rhombohedral Sr3Pd7Al2 (space group R-3m) was studied in r2SCAN meta-GGA, where its elastic constant C11 equals 143 GPa, its elastic constant C12 equals 63.0 GPa, its elastic constant C13 equals 61.6 GPa, its elastic constant C33 equals 157 GPa, its elastic constant C44 equals 31.6 GPa and its elastic constant C14 equals 8.5 GPa. orthorhombic Ca3CrN3 (space group Cmcm) was studied in r2SCAN meta-GGA, where its elastic constant C11 equals 170 GPa, its elastic constant C12 equals 58.4 GPa, its elastic constant C13 equals 54.2 GPa, its elastic constant C22 equals 168 GPa, its elastic constant C23 equals 44.6 GPa and its elastic constant C33 equals 189 GPa. Within r2SCAN+rVV10, rhombohedral Ca6N2Te3 (space group R-3c) is found to have an elastic constant C11 of 99.6 GPa, an elastic constant C12 of 30.1 GPa, an elastic constant C13 of 19.0 GPa, an elastic constant C33 of 132 GPa, an elastic constant C44 of 29.4 GPa and an elastic constant C14 of 1.7 GPa. tetragonal Y4CuZn (space group P4/mmm) was studied in r2SCAN meta-GGA, where its elastic constant C11 equals 106 GPa, its elastic constant C12 equals 26.9 GPa, its elastic constant C13 equals 36.8 GPa, its elastic constant C33 equals 81.8 GPa, its elastic constant C44 equals 38.3 GPa and its elastic constant C66 equals 25.1 GPa. monoclinic BaTl4 (space group C2/m) was studied in r2SCAN meta-GGA, where its elastic constant C44 equals 14.9 GPa, its elastic constant C55 equals 11.5 GPa, its elastic constant C66 equals 9.9 GPa, its elastic constant C15 equals 1.2 GPa, its elastic constant C25 equals 1.6 GPa and its elastic constant C35 equals -3.9 GPa. monoclinic Na3TaF8 (sodium octafluorotantalate) (space group C2/c) was studied in r2SCAN meta-GGA, where its elastic constant C44 equals 27.7 GPa, its elastic constant C55 equals 22.0 GPa, its elastic constant C66 equals 31.5 GPa, its elastic constant C15 equals 12.3 GPa, its elastic constant C25 equals 2.5 GPa and its elastic constant C35 equals 6.1 GPa. triclinic Mn3GeS7 (space group P1) was studied in r2SCAN+rVV10, where its elastic constant C45 equals -1.5 GPa, its elastic constant C46 equals -3.5 GPa and its elastic constant C56 equals -0.2 GPa. rhombohedral BaCo(SeO4)2 (space group R-3) was studied in r2SCAN+U, where its elastic constant C11 equals 113 GPa, its elastic constant C12 equals 38.1 GPa, its elastic constant C13 equals 36.5 GPa, its elastic constant C33 equals 61.9 GPa, its elastic constant C44 equals 36.3 GPa and its elastic constant C14 equals 12.9 GPa. Within r2SCAN meta-GGA, orthorhombic Hf2TaVGe2 (space group Immm) is found to have an elastic constant C44 of 96.0 GPa, an elastic constant C55 of 93.8 GPa and an elastic constant C66 of 164 GPa. Within r2SCAN meta-GGA, hexagonal FeIr3 (space group P63/mmc) is found to have an elastic constant C11 of 527 GPa, an elastic constant C12 of 201 GPa, an elastic constant C13 of 192 GPa, an elastic constant C33 of 530 GPa and an elastic constant C44 of 104 GPa. Within r2SCAN meta-GGA, Zr5Al2Te2 (space group Cmce) is found to have an elastic constant C44 of 54.4 GPa, an elastic constant C55 of 57.6 GPa and an elastic constant C66 of 25.7 GPa. Within r2SCAN+rVV10, monoclinic C6H6Li2O6 (space group C2/m) is found to have an elastic constant C46 of -1.6 GPa. Within r2SCAN+U, alpha-sodium manganese(III) oxide is found to have an elastic constant C11 of 149 GPa, an elastic constant C12 of 64.8 GPa, an elastic constant C13 of 45.9 GPa, an elastic constant C22 of 348 GPa, an elastic constant C23 of 57.3 GPa and an elastic constant C33 of 192 GPa. orthorhombic Y2MgAl2 (space group Cmmm) was studied in r2SCAN meta-GGA, where its elastic constant C44 equals 39.1 GPa, its elastic constant C55 equals 74.4 GPa and its elastic constant C66 equals 57.4 GPa. Within r2SCAN meta-GGA, monoclinic Ba2AlH7 (space group C2/c) is found to have an elastic constant C44 of 20.4 GPa, an elastic constant C55 of 24.1 GPa, an elastic constant C66 of 20.2 GPa, an elastic constant C15 of -3.0 GPa, an elastic constant C25 of -0.8 GPa and an elastic constant C35 of 6.8 GPa. orthorhombic TiMoAuAl (space group Pmmm) was studied in r2SCAN meta-GGA, where its elastic constant C44 equals 106 GPa, its elastic constant C55 equals 107 GPa and its elastic constant C66 equals 64.8 GPa.